Q: What does r2SCAN give for 9R-RuBaO₃?
A: The elongation of the equilibrium shape is 1.28, the flatness of the equilibrium shape is 1, the share of the equilibrium shape on its main form of face is 50 %, the mean surface energy of the equilibrium shape is 0.94 J/m², the formation energy of a 5 nm particle is -1.937 eV per atom and the sphericity of the equilibrium shape is 0.91.

Task: estimate the r2SCAN result for Sc₄TlSe₃ (P6₃/mmc).
Answer: elongation of the equilibrium shape 1.21, flatness of the equilibrium shape 1, share of the equilibrium shape on its main form of face 41 %, mean surface energy of the equilibrium shape 0.84 J/m², formation energy of a 5 nm particle -1.297 eV per atom and sphericity of the equilibrium shape 0.95

Task: estimate the r2SCAN+rVV10 result for Ga₂Ag₆Sr (P4/mmm).
Answer: elongation of the equilibrium shape 1.01, flatness of the equilibrium shape 1, share of the equilibrium shape on its main form of face 31 %, mean surface energy of the equilibrium shape 1.119 J/m², formation energy of a 5 nm particle 0.000 eV per atom and sphericity of the equilibrium shape 0.97

Task: estimate the r2SCAN+rVV10 result for Zn₄PdLi (Cmcm).
Answer: elongation of the equilibrium shape 1, flatness of the equilibrium shape 1.008, share of the equilibrium shape on its main form of face 41 %, mean surface energy of the equilibrium shape 1.30 J/m², formation energy of a 5 nm particle -0.178 eV per atom and sphericity of the equilibrium shape 0.96

Task: estimate the r2SCAN result for Ga₃Y₂Si (Pmm2).
Answer: elongation of the equilibrium shape 1.01, flatness of the equilibrium shape 1.05, mean surface energy of the equilibrium shape 1.077 J/m², formation energy of a 5 nm particle -0.583 eV per atom and sphericity of the equilibrium shape 0.92

Q: What does r2SCAN give for ZrTa2B4 (Immm)?
A: The elongation of the equilibrium shape is 1.03, the flatness of the equilibrium shape is 1.039, the share of the equilibrium shape on its main form of face is 34 %, the mean surface energy of the equilibrium shape is 3.27 J/m², the formation energy of a 5 nm particle is -0.655 eV per atom and the sphericity of the equilibrium shape is 0.95.

Task: estimate the r2SCAN result for GaCo₃Fe₂ (P-3m1).
Answer: elongation of the equilibrium shape 1, flatness of the equilibrium shape 1.01, mean surface energy of the equilibrium shape 2.513 J/m², formation energy of a 5 nm particle -0.026 eV per atom and sphericity of the equilibrium shape 0.96

Task: estimate the r2SCAN result for Sc2VRe3 (R-3m).
Answer: elongation of the equilibrium shape 1, flatness of the equilibrium shape 1.055, mean surface energy of the equilibrium shape 2.70 J/m², formation energy of a 5 nm particle 0.006 eV per atom and sphericity of the equilibrium shape 0.97

Task: estimate the r2SCAN+rVV10 result for BiSnLa (Cmcm).
Answer: elongation of the equilibrium shape 1.03, flatness of the equilibrium shape 1, share of the equilibrium shape on its main form of face 18 %, mean surface energy of the equilibrium shape 0.92 J/m², formation energy of a 5 nm particle -0.642 eV per atom and sphericity of the equilibrium shape 0.96

Q: What does r2SCAN+rVV10 give for Zn₃MgTe₄ (I-42m)?
A: The elongation of the equilibrium shape is 1, the flatness of the equilibrium shape is 1.02, the share of the equilibrium shape on its main form of face is 64 %, the mean surface energy of the equilibrium shape is 0.44 J/m², the formation energy of a 5 nm particle is -0.538 eV per atom and the sphericity of the equilibrium shape is 0.91.

Task: estimate the r2SCAN result for ZrHfC (C2/m).
Answer: elongation of the equilibrium shape 1, flatness of the equilibrium shape 1.3, mean surface energy of the equilibrium shape 1.929 J/m², formation energy of a 5 nm particle -0.445 eV per atom and sphericity of the equilibrium shape 0.87

Q: What does r2SCAN+rVV10 give for CuSc₂Sb₄ (P-4m2) (remark: with most of the surface rearranged)?
A: The elongation of the equilibrium shape is 1, the flatness of the equilibrium shape is 1.08, the share of the equilibrium shape on its main form of face is 41 %, the mean surface energy of the equilibrium shape is 0.796 J/m², the formation energy of a 5 nm particle is -0.444 eV per atom and the sphericity of the equilibrium shape is 0.95.

Q: What does r2SCAN+rVV10 give for In₂CaSb₂ (P6₃/mmc)?
A: The elongation of the equilibrium shape is 1.15, the flatness of the equilibrium shape is 1, the share of the equilibrium shape on its main form of face is 37 %, the mean surface energy of the equilibrium shape is 0.70 J/m², the formation energy of a 5 nm particle is -0.396 eV per atom and the sphericity of the equilibrium shape is 0.96.

Task: estimate the r2SCAN result for Pd5Pt4 (I4/mmm).
Answer: elongation of the equilibrium shape 1.2, flatness of the equilibrium shape 1, share of the equilibrium shape on its main form of face 48 %, mean surface energy of the equilibrium shape 1.618 J/m², formation energy of a 5 nm particle 0.216 eV per atom and sphericity of the equilibrium shape 0.92

Q: What does r2SCAN+rVV10 give for Hg₂CuBTe₄ (I-4)?
A: The elongation of the equilibrium shape is 1, the flatness of the equilibrium shape is 1.21, the share of the equilibrium shape on its main form of face is 73 %, the mean surface energy of the equilibrium shape is 0.38 J/m², the formation energy of a 5 nm particle is 0.073 eV per atom and the sphericity of the equilibrium shape is 0.92.

Q: What does r2SCAN give for RuLi₃O₄ (P2/c)?
A: The elongation of the equilibrium shape is 1.1, the flatness of the equilibrium shape is 1.16, the share of the equilibrium shape on its main form of face is 20.3 %, the mean surface energy of the equilibrium shape is 1.02 J/m², the formation energy of a 5 nm particle is -1.735 eV per atom and the sphericity of the equilibrium shape is 0.93.

Q: What does r2SCAN give for TiHf₅N₆ (C2/m)?
A: The elongation of the equilibrium shape is 1, the flatness of the equilibrium shape is 1, the mean surface energy of the equilibrium shape is 1.639 J/m², the formation energy of a 5 nm particle is -1.742 eV per atom and the sphericity of the equilibrium shape is 0.81.

Task: estimate the r2SCAN result for NiSb₂O₄ (P4₂/mbc).
Answer: elongation of the equilibrium shape 2.078, flatness of the equilibrium shape 1, share of the equilibrium shape on its main form of face 65 %, mean surface energy of the equilibrium shape 0.45 J/m², formation energy of a 5 nm particle -1.301 eV per atom and sphericity of the equilibrium shape 0.84

Task: estimate the r2SCAN+rVV10 result for Gd2Te5 (Cmcm).
Answer: elongation of the equilibrium shape 1.02, flatness of the equilibrium shape 2.84, share of the equilibrium shape on its main form of face 55 %, mean surface energy of the equilibrium shape 0.35 J/m², formation energy of a 5 nm particle -1.123 eV per atom and sphericity of the equilibrium shape 0.77

Task: estimate the r2SCAN+rVV10 result for Sc8CoNi2 (C2/m).
Answer: elongation of the equilibrium shape 1.05, flatness of the equilibrium shape 1.009, share of the equilibrium shape on its main form of face 20 %, mean surface energy of the equilibrium shape 1.55 J/m², formation energy of a 5 nm particle 0.001 eV per atom and sphericity of the equilibrium shape 0.95

Task: estimate the r2SCAN result for Co₁₃Fe₄Nd₂ (R3m).
Answer: elongation of the equilibrium shape 1.051, flatness of the equilibrium shape 1, share of the equilibrium shape on its main form of face 36 %, mean surface energy of the equilibrium shape 1.95 J/m², formation energy of a 5 nm particle 0.162 eV per atom and sphericity of the equilibrium shape 0.96

Task: estimate the r2SCAN+rVV10 result for Bi₅AuBa₈ (I-4).
Answer: elongation of the equilibrium shape 1.04, flatness of the equilibrium shape 1, mean surface energy of the equilibrium shape 0.59 J/m², formation energy of a 5 nm particle -0.952 eV per atom and sphericity of the equilibrium shape 0.97

Task: estimate the r2SCAN+rVV10 result for BiCo₂Ho₅ (I4/mcm).
Answer: elongation of the equilibrium shape 1, flatness of the equilibrium shape 1.2, share of the equilibrium shape on its main form of face 29 %, mean surface energy of the equilibrium shape 1.15 J/m², formation energy of a 5 nm particle -0.139 eV per atom and sphericity of the equilibrium shape 0.95

Task: estimate the r2SCAN+rVV10 result for Bi₃Sc₄Te (Cmmm).
Answer: elongation of the equilibrium shape 1.06, flatness of the equilibrium shape 1, mean surface energy of the equilibrium shape 0.62 J/m², formation energy of a 5 nm particle -0.832 eV per atom and sphericity of the equilibrium shape 0.81